First-principles data

According to HSE06 hybrid DFT, ordered YHf$_{0.75}$Zr$_{0.25}$Pb (space group C2/m, #12) has an average DOS within approximately ±0.4 eV of the Fermi level of 0.942 states/eV per atom.

At the DFT-LDA level, antiperovskite PtCr$_{3}$N (remark: not the ground state; doubtful) shows a cell volume per atom of 10.7 A^3/atom.

According to HSE06 hybrid DFT, Al$_{2}$ZnGeN$_{4}$ (space group Pm, #6) has a Ge-site bond length averaged over the 4 nearest neighbours of 1.870 Å.

According to DFT (PBEsol), WVSr$_{2}$O$_{6}$ (space group Fm$\bar{3}$m, #225) (remark: not the ground state) has a formation enthalpy of -2.72 eV per atom.

According to HSE06 hybrid DFT, Na$_{2}$GeClBr$_{3}$ (space group Immm, #71) has a formation enthalpy of -1.19 eV per atom.

At the GW (G₀W₀@HSE06) level, ordered In$_{0.25}$Ga$_{0.25}$Al$_{0.5}$N (space group C2/m, #12) (pressurized to 2.5 GPa) shows a theoretical direct band gap of 3.846 eV.

At the PET-OMAD-S (machine-learned potential) level, ordered Ba$_{0.5}$Ca$_{0.5}$As (space group P$\bar{6}$m2, #187) shows a second-order elastic constant C$_{44}$ of 26.49 GPa, a Hill-averaged Poisson ratio of 0.263, a polycrystalline longitudinal sound velocity of 3.954 km/s, a transverse acoustic velocity v$_{T}$ in polycrystalline form of 2.243 km/s and a θ$_{D}$ from elastic constants of 238.0 K.

According to DD-r2SCANH, Al$_{3}$PAs$_{2}$ (space group P3m1, #156) has a theoretical direct band gap of 3.292 eV.